DFT results

With r²SCAN, we obtain for ordered Ru3ZnSi0.5Ge1.5 (I4mm) (remark: doubtful: the cell and its end members may not have kept one structure) an energy of mixing from Ru3ZnSi2 and Ru3ZnGe2 in the P4/mmm structure of 9.143 meV/atom.